Simulation summary

formula, space group, case, functional, remark, result
CoZrN2Cl, F222, +3.6% biaxial strain in the (001) plane, MACE-MPA-0 (machine-learned potential), doubtful, E(ε) − E(0) 8.245 meV per atom; mean in-plane stress (negative in compression) 1.873 GPa
antiperovskite Fe3RhN, "Pm-3m, cubic", -0.5% (001) biaxial strain, PBEsol, -, calculated E_gap 0.00 eV